Calculated properties

The (110) face of CdSnO2 (P2_1/m, no. 11) (film thickness 8.3 Å) was studied in HSE12, where its calculated band gap equals 2.23 eV. Within PBEsol+SOC, Mn2Ni4Au2N (I4/mmm, no. 139) (remark: not the ground state) is found to have a magnetic moment of 0.91 μB/atom. A molybdenum-on-scandium substitution (MoSc) (next to 3 C) in Sc8C3O (R-3m, no. 166) (1-in-16 replacement) was studied in vdW-DF, where its density of states within about 0.4 eV of the Fermi level equals 0.694 states/eV per atom. Within DFT (PBEsol), ScAgSnS3 (Cmcm, no. 63) is found to have a lowest optical phonon at the zone centre (negative if imaginary) of -25.33 cm⁻¹.